Calculated properties

FeB-type zirconium monosilicide / r2SCAN meta-GGA / line resistivity at 8 nm linewidth and 300 K (square cross-section, r2SCAN with any spin-orbit coupling correction): 54.6 μΩ·cm / electron Drude lifetime τ$_{D}$ at T = 300 K from r2SCAN, with spin–orbit correction if any: 30.5 fs / electrical resistivity due to phonon scattering at 77 K in the Ziman approximation, using r2SCAN with any correction for spin-orbit interaction: 1.94 μΩ·cm / ħω_p (r2SCAN, incl. any SOC correction): 2.85 eV / phonon-limited (1/ρ)(dρ/dT) at T = 300 K: 0.402 % per K / resistivity anisotropy ρ$_{max}$/ρ$_{min}$ (r2SCAN, with any spin-orbit correction): 1.07
SrCa$_{4}$O$_{5}$ (space group C2/m, No. 12) / PBEsol, with the gap widened to HSE06's / ion-clamped dielectric constant (E$_{g}$ increased to the HSE06 value): 3.4 / static dielectric constant ε$_{0}$ with a scissor correction to the HSE06 gap: 18.5
Zr8ON2 (space group C2/m) / r2SCAN meta-GGA / bulk modulus: 141 GPa
chalcopyrite silver aluminum selenide / Boltzmann equation in the hybrid HSE06 / coherence fraction κ$_{C}$/κ$_{L}$ at 300 K (HSE06, BTE): 10.04 % / κ$_{L}$ anisotropy (max/min) at 300 K from the HSE06 phonon BTE: 1.18 / κ$_{L}$ along the lowest-κ$_{L}$ direction (HSE06, 300 K): 1.04 W m⁻¹ K⁻¹ / mean relative phonon linewidth at 300 K (BTE, HSE06): 3.89 % / average lattice thermal conductivity at 300 K from the Boltzmann transport equation (HSE06): 1.16 W m⁻¹ K⁻¹